Calculated properties

chromium nitride [I4/mmm], (110) biaxial strain, ε = +1% by DFT (r2SCAN) => cell parameter a 2.958 Å, cell length c 4.185 Å, mass density 5.988 g/cm3, mean nearest-neighbour (NN) spacing 2.078 Å, minimum first-shell coordination distance d<sub>min</sub> of N 2.078 Å, maximum first-shell bond length around nitrogen 2.105 Å; vs experiment: unstrained CrN (fcc, Fm-3m): density = 6.12 g/cm³
Ti4O5 [I4/m] by DFT (r2SCAN) => cell parameter a 6.612 Å, cell length c 4.152 Å, mass density 4.967 g/cm3, mean nearest-neighbour (NN) spacing 2.039 Å; vs experiment: a = 6.594 Å (ordered tetragonal superstructure, long annealed at 700 and 400 C)
Zn<sub>2</sub>Ge<sub>2</sub>Sb<sub>3</sub>P [C2] by DFT (r2SCAN) => cell parameter a 13.12 Å, unit cell dimension b 5.972 Å, cell length c 5.929 Å, mass density 5.354 g/cm3, mean nearest-neighbour (NN) spacing 2.468 Å, conventional-cell β 116.2 °
Ga<sub>3</sub>In<sub>3</sub>P<sub>2</sub>Sb<sub>4</sub> [Cm], (001) biaxial strain, ε = -1.5% by DFT-PBEsol => cell parameter a 7.305 Å, unit cell dimension b 12.75 Å, cell length c 7.532 Å, mass density 5.503 g/cm3, mean nearest-neighbour (NN) spacing 2.517 Å, minimum first-shell coordination distance d<sub>min</sub> of P 2.411 Å
strontium zirconate [Cmcm] by hybrid DFT (HSE06) => cell parameter a 8.170 Å, unit cell dimension b 8.252 Å, cell length c 8.229 Å, mass density 5.431 g/cm3, mean nearest-neighbour (NN) spacing 2.192 Å, minimum first-shell coordination distance d<sub>min</sub> of O 2.089 Å; vs experiment: SrZrO3 (Pnma): density = 5.48 g/cm³
Sc<sub>2</sub>Au<sub>2</sub>Cd<sub>3</sub> [R-3m], (0001) biaxial strain, ε = -1.2% by DFT (r2SCAN) => cell parameter a 4.755 Å, cell length c 21.79 Å, mass density 9.588 g/cm3, mean nearest-neighbour (NN) spacing 2.791 Å, minimum first-shell coordination distance d<sub>min</sub> of Cd 2.779 Å, maximum first-shell bond length around cadmium 3.201 Å
pseudobrookite Sc<sub>2</sub>TiO<sub>5</sub>, (001) biaxial strain, ε = +2.4% by DFT (r2SCAN) => cell parameter a 3.978 Å, unit cell dimension b 10.53 Å, cell length c 9.932 Å, mass density 3.477 g/cm3, mean nearest-neighbour (NN) spacing 2.004 Å, minimum first-shell coordination distance d<sub>min</sub> of Sc 2.091 Å
copper cadmium tin selenide [Pmm2] by DFT-PBEsol => cell parameter a 4.134 Å, unit cell dimension b 8.204 Å, cell length c 5.700 Å, mass density 5.790 g/cm3, mean nearest-neighbour (NN) spacing 2.437 Å; vs experiment: Cu2CdSnSe4 (tetragonal, I-42m): density = 5.76 g/cm³
La<sub>2</sub>Ir<sub>3</sub>GaSi<sub>4</sub> [P-4m2] by DFT (r2SCAN) => cell parameter a 4.238 Å, cell length c 10.02 Å, mass density 9.562 g/cm3, mean nearest-neighbour (NN) spacing 2.599 Å, minimum first-shell coordination distance d<sub>min</sub> of La 3.209 Å, maximum first-shell bond length around lanthanum 3.316 Å
D019 Ti<sub>3</sub>In, (0001) biaxial strain, ε = +1% by DFT (r2SCAN) => cell parameter a 5.962 Å, cell length c 4.746 Å, mass density 5.876 g/cm3, mean nearest-neighbour (NN) spacing 2.926 Å, minimum first-shell coordination distance d<sub>min</sub> of Ti 2.922 Å, maximum first-shell bond length around titanium 3.009 Å; vs experiment: unstrained Ti3In (D0_19 (Ni3Sn type), P63/mmc): a = 5.92 Å (298 K, X-ray diffraction)
cubic titanium disulfide [Fd-3m] by DFT (r2SCAN) => cell parameter a 9.809 Å, mass density 3.152 g/cm3, mean nearest-neighbour (NN) spacing 2.428 Å, minimum first-shell coordination distance d<sub>min</sub> of S 2.428 Å, maximum first-shell bond length around sulfur 2.428 Å; vs experiment: TiS2 (P-3m1): density = 3.21 g/cm³ (polycrystal)
TiNbGe<sub>2</sub>Si<sub>2</sub> [C2], -1.6% [010] uniaxial strain by DFT (r2SCAN) => cell parameter a 4.906 Å, unit cell dimension b 8.378 Å, cell length c 5.004 Å, mass density 6.335 g/cm3, mean nearest-neighbour (NN) spacing 2.584 Å, minimum first-shell coordination distance d<sub>min</sub> of Ti 2.608 Å